- Fe4CoSiB2 [I4/mcm]: r²SCAN G-modulus 110 GPa, tensile modulus 280 GPa, Poisson's coefficient ν 0.28, density ρ 7.11 g/cm3, bulk modulus B 207 GPa, universal elastic anisotropy index 0.44
- B1 N2 Zr4 [Cmcm]: r²SCAN G-modulus 118 GPa, tensile modulus 296 GPa, Poisson's coefficient ν 0.25, density ρ 6.72 g/cm3, bulk modulus B 199 GPa, universal elastic anisotropy index 0.07
- In2 Y6 Zn1 [P-62m]: r²SCAN G-modulus 33.9 GPa, tensile modulus 84.5 GPa, Poisson's coefficient ν 0.25, density ρ 5.35 g/cm3, bulk modulus B 55.5 GPa, universal elastic anisotropy index 0.36
- MgMnRu4Ga2 [P4/mmm]: r²SCAN G-modulus 104 GPa, tensile modulus 264 GPa, Poisson's coefficient ν 0.27, density ρ 9.48 g/cm3, bulk modulus B 195 GPa, universal elastic anisotropy index 0.65
- SrZn [Cmcm]: r²SCAN G-modulus 9.8 GPa, tensile modulus 26.2 GPa, Poisson's coefficient ν 0.34, density ρ 4.06 g/cm3, bulk modulus B 25.8 GPa, universal elastic anisotropy index 1.3
- Ag4 Sc1 Y1 [P4/mmm]: r²SCAN G-modulus 36.7 GPa, tensile modulus 96.9 GPa, Poisson's coefficient ν 0.32, density ρ 7.87 g/cm3, bulk modulus B 89.5 GPa, universal elastic anisotropy index 1.5
- O2 Pd1 [Pnnm]: r²SCAN G-modulus 92.9 GPa, tensile modulus 243 GPa, Poisson's coefficient ν 0.31, density ρ 7.33 g/cm3, bulk modulus B 207 GPa, universal elastic anisotropy index 1.4 [expt.: O2 Pd1 (rutile, P42/mnm): density = 7.44 g/cm³ (powder, pycnometric)]
- C7H3N2NaO6 [P3_121]: r2SCAN+rVV10 G-modulus 13.5 GPa, tensile modulus 34.1 GPa, Poisson's coefficient ν 0.27, density ρ 1.90 g/cm3, bulk modulus B 23.6 GPa, universal elastic anisotropy index 0.75